r²SCAN+rVV10 run on a free-standing (101) film of 5 cation layers cut from tetragonal (P42/nmc) HfO2, indexed on a 3.6 × 3.6 × 5.2 Å cell, with 4 H2O taken up on each face per 45 Å² cell (remark: not checked against measurements; it may have no barrier to the lower form; some molecules are loosely bound and turn easily; sensitive to the arrangement of H; only metastable) finished: average bond length of 1-fold cation-coordinated OH at the termination with the lower vacuum level = 2.11 angstrom, mean Bader charge on OH coordinated to 1 cation on the lower-vacuum-level side = -0.68 e, ⟨d(OH–cation)⟩ for OH shared by 2 cations (lower-vacuum-level surface) = 2.17 angstrom, average Bader charge of OH bonded to 2 cations on the surface with the lower vacuum level = -0.69 e, mean Bader charge of H2O bound to no cations (at the face with the lower vacuum level) = -0.01 e, average bond length of 1-fold cation-coordinated H₂O at the termination with the lower vacuum level = 2.27 angstrom
r²SCAN-D4//ωB97X-D3(BJ) run on gas-phase dissociation TaEtCl2 → TaCl2 + C2H5 (remark: not checked against measurements; a ground state's spin is unsure) finished: dissociation energy at 0 K = 2.74 eV
r²SCAN+rVV10 run on ZrO₂ in the tetragonal P42/nmc phase with 6.25% cerium substitution on the cation sublattice, clamped to the polar phase's (001) plane at -2% biaxial strain, in its own lowest orientation, one quasi-random Zr30Ce2O64 cell (remark: not checked against measurements) finished: shortest pseudocubic lattice parameter = 4.986 angstrom, intermediate pseudocubic lattice parameter = 5.145 angstrom, maximum pseudocubic lattice parameter = 5.183 angstrom
DFT-r2SCAN run on Mo (space group Im-3m, #229), freestanding 0.63 nm (100) film, 4 atomic layers, with 10.1 N atoms/nm² adsorbed in an ordered layer on the top face (remark: magnetic here, unlike the bulk, perhaps spuriously) finished: relaxed interlayer distance between layers 1 and 2 from the top = 1.758 angstrom, relaxed interlayer distance between layers 2 and 3 from the top = 1.594 angstrom, relaxed interlayer distance between layers 3 and 4 from the top = 1.427 angstrom